According to DFT-r2SCAN, an In atom (bonded to 5 O at 2.07 to 2.20 Å) in amorphous In-Zn-O with In:Zn = 2:1 (quenched structure 5, no defects) (remark: such values missed their lab check, which had only other elements; a learned potential made the glass) has a ¹¹⁵In nuclear quadrupole coupling constant (C_Q) of 166 MHz and a η (EFG) of 0.36.

According to HSE06 on r2SCAN geometries, an In atom (bonded to 6 O; to 5 O without the defect; 3.84 Å from the defect) at an O vacancy holding one H (charge -1; as H on metal; the missing O was bonded to 3 In; nearest metals In at 1.7 Å, In at 2.0 Å, In at 2.3 Å, In at 2.9 Å and Zn at 3.4 Å) in amorphous In-Zn-O with In:Zn = 5:1 (remark: such values missed their lab check, which had only other elements; a learned potential made the glass; the structure isn't a minimum in HSE06; it may ionize in a larger cell; metals trap two of the electrons, and in HSE06 such forms are almost never as stable as charge +1) has a ¹¹⁵In nuclear quadrupole coupling constant (C_Q) of -179 MHz.

According to LAK on r2SCAN geometries, an In atom (with a share of the trapped electrons; neighbours O at 2.16, 2.19, 2.27 and 2.32 Å; nearest metal In at 2.99 Å; 2.04 Å from the defect) at an O vacancy holding one H (charge -1; as H on metal; the missing O was bonded to 4 In; nearest metals In at 2.0 Å, In at 2.0 Å, In at 2.5 Å, In at 2.5 Å and Zn at 3.4 Å) in amorphous 10:1:1 indium-gallium-zinc oxide (remark: such values missed their lab check, which had only other elements; a learned potential made the glass; it may ionize in a larger cell; metals trap two of the electrons, and in HSE06 such forms are almost never as stable as charge +1) has a ¹¹⁵In nuclear quadrupole coupling constant (C_Q) of -210 MHz and a η (EFG) of 0.30.

At the HSE06 on r2SCAN geometries level, an In atom (bonded to 6 O; 2.81 Å from the defect) at interstitial H (charge -1; as a hydroxyl; nearest metals Ga at 2.4 Å, Zn at 2.5 Å, In at 2.6 Å, In at 2.8 Å and In at 2.9 Å) in amorphous 3:1:1 indium-gallium-zinc oxide (remark: such values missed their lab check, which had only other elements; a learned potential made the glass; it may ionize in a larger cell; metals trap two of the electrons, and in HSE06 such forms are almost never as stable as charge +1; includes a lasting rearrangement of the glass) shows a ¹¹⁵In nuclear quadrupole coupling constant (C_Q) of -222 MHz.

At the LAK on r2SCAN geometries level, an In atom (bonded to 5 O; to 6 O without the defect; 2.26 Å from the defect) at an O vacancy (charge +2; the missing O was bonded to 2 In and 1 Ga; nearest metals In at 2.3 Å, Ga at 2.3 Å, In at 2.4 Å, Ga at 3.2 Å and In at 3.4 Å) in amorphous In-Ga oxide (In:Ga = 3:1) (remark: such values missed their lab check, which had only other elements; a learned potential made the glass; includes a lasting rearrangement of the glass) shows a ¹¹⁵In nuclear quadrupole coupling constant (C_Q) of 309 MHz.

At the DFT-r2SCAN level, an In atom (bonded to 5 O; 3.56 Å from the defect) at an O vacancy holding two H (charge 0; as two H on metals; the missing O was bonded to 2 In and 2 Zn; nearest metals In at 2.1 Å, Zn at 2.2 Å, Zn at 2.4 Å, In at 2.8 Å and Zn at 3.0 Å) in amorphous In-Zn-O with In:Zn = 1:2 (remark: such values missed their lab check, which had only other elements; a learned potential made the glass; includes a lasting rearrangement of the glass; the sign means little, as η is near 1) shows a ¹¹⁵In nuclear quadrupole coupling constant (C_Q) of -229 MHz and a η (EFG) of 0.90.

At the LAK on r2SCAN geometries level, an In atom (bonded to 5 O; 3.56 Å from the defect) at interstitial H (charge -1; as H on metal; nearest metals Zn at 1.7 Å, In at 1.9 Å, Zn at 2.9 Å, Zn at 3.3 Å and Zn at 3.4 Å) in amorphous In-Zn-O with In:Zn = 1:1 (remark: such values missed their lab check, which had only other elements; a learned potential made the glass; usually not the lowest form at this charge; includes a lasting rearrangement of the glass) shows a ¹¹⁵In nuclear quadrupole coupling constant (C_Q) of -167 MHz.

At the DFT-r2SCAN level, an In atom (bonded to 5 O at 2.01 to 2.63 Å) in amorphous In-Ga-O with In:Ga = 2:1 (quenched structure 8, no defects) (remark: such values missed their lab check, which had only other elements; a learned potential made the glass) shows a ¹¹⁵In nuclear quadrupole coupling constant (C_Q) of -340 MHz and a η (EFG) of 0.54.